formula & space group & system & functional & remark & result & experimental value \\
\hline
Hf₂TiNiSi₄ & Pmm2 & - & MS2 & - & calculated band gap 0.00 eV & - \\
Ba₂CN₂Cl₂ & C2/m & - & HSE06 & doubtful & hole mass (harmonic mean over directions) 5.138 m_e & - \\
Sr₂AuO₂I & R3̄m & - & PBEsol & doubtful & hole mass (harmonic mean over directions) 5.980 m_e & - \\
Bi2S3 & P21/c & - & LDA & doubtful: it includes the strain energy of another functional's geometry & energy of formation -0.36 eV per atom & Bi2S3 (orthorhombic, Pnma): formation enthalpy -143.1 kJ/mol (298 K) \\
WTeO₆ & P6/mmm & ε_biax = +2.4% in the (112̄0) plane & r2SCAN & - & lattice constant a 7.436 Å; lattice constant c 7.747 Å; density 5.557 g/cm³; mean distance to the nearest neighbour 1.918 Å; shortest distance from O to its first shell of neighbours 1.880 Å; longest distance from O to its first shell of neighbours 1.949 Å & - \\
TiNb3SSe7 & P3m1 & - & PET-OMat-S (machine-learned potential) & doubtful: it includes the strain energy of another functional's geometry & energy of formation -0.90 eV per atom & - \\
CrRh₄CoAl₂ & P4/mmm & - & PBEsol & - & net moment 0.69 μB per atom & - \\
CoAg2AuIn2 & P3m1 & - & MS-PBEl & - & density of states within about 0.2 eV of the Fermi level 0.281 states/eV per atom; spin polarisation near the Fermi level -12.11 %; largest spin moment on one atom 1.868 μB & - \\
HfNbF₆ & Fm3̄m & - & r2SCAN & doubtful: a missing or small moment may come from starting with too little spin, or none & energy of formation -3.22 eV per atom & - \\
ordered FeRh₂In₀.₅Ga₀.₅ & P4/mmm & - & PBEsol & - & energy of formation -0.30 eV per atom & - \\
Y₅NiSe₄ & I4/m & ε_biax = +1.6% in the (001) plane & r2SCAN+rVV10 & - & density of states within about 0.2 eV of the Fermi level 0.703 states/eV per atom; energy relative to the unstrained cell 6.510 meV/atom; mean in-plane stress, positive in tension 2.570 GPa & - \\
HgB₄O₇ & Cmcm & - & PBEsol & - & density 5.888 g/cm³; mean distance to the nearest neighbour 1.529 Å; lattice constant a 11.04 Å; lattice constant b 6.824 Å; lattice constant c 5.329 Å; mean distance from the Hg site to its 5 nearest neighbours 2.283 Å & - \\